Simulation summary

Task: estimate the r2SCAN result for a neutral cesium monovacancy (18-fold site) in Cs2Ga3 (Fmmm) (supercell of 30 atoms, under cesium-rich conditions).
Answer: E_form 0.5 eV

Q: What does HSE06 give for neutral copper at an interstitial site in ordered In0.25Ga0.75As0.75Sb0.25 (Amm2) (32-atom simulation cell)?
A: The theoretical maximum gap around the Fermi energy is 0.505 eV and the theoretical HOMO-LUMO energy gap ΔE_HL is 0.000 eV.

Task: estimate the r²SCAN+rVV10 result for Zn substituting for Al (site 2 of 3) in In5Al3As8 (Cm) (1 in 6).
Answer: theoretical maximum gap around the Fermi energy 0.737 eV and theoretical HOMO-LUMO energy gap ΔE_HL 0.000 eV

Q: What does r2SCAN give for the (100) surface of Pd6CuAl2 (Fmmm) (8.0 Å film)?
A: The surface energy γ is 1.6 J m-2.

Q: What does r2SCAN give for a neutral gallium monovacancy (next to 2 N) in Ga4NAs3 (Amm2) (32-atom simulation cell)?
A: The average outward breathing displacement of the defect's nearest neighbours is 0.595 Å and the greatest distance moved by any host atom is 0.599 Å.

Task: estimate the PBEsol result for the (100) surface of UPS (P4/nmm) (7.4 Å film).
Answer: density of electronic states g(E) within roughly 0.2 eV on either side of the Fermi level 1.832 states/eV per atom, spin polarization P close to the Fermi level 89.21 % and largest on-site spin moment 1.625 μ_B

Task: estimate the MACE-MPA-0 (machine-learned potential) result for Fe4Ga2SnGe (I4/mmm) (remark: doubtful: it relaxed to a cell whose proportions differ from the given one's by over 8%).
Answer: formation energy from the elements 0.1 eV atom⁻¹

Task: estimate the HSE06 result for Fe4Pd4Ni (I4/mmm).
Answer: largest on-site spin moment 3.334 μ_B